Calculated properties

## monoclinic HfO2 (P21/c), Sc on Hf's site next to Ti on Hf's site, charge 0, spin 1/2, about C1 symmetry, nucleus: O with 3 Hf at 2.05 to 2.20 Å, 2.6 Å from the atom with the most spin
DFT-HSE06 results
remark: a lower, rearranged state exists
isotropic ¹⁷O hyperfine coupling a: -17.4 MHz
axial ¹⁷O hyperfine coupling b (A∥ = a + 2b): -15.1 MHz
quadrupole coupling eQVzz/h of ¹⁷O: -1.95 MHz
field-gradient asymmetry η: 0.83
net spin on the atom (in its Voronoi cell): 0.087 electrons
net s spin on the atom (in its PAW sphere): 0.003 electrons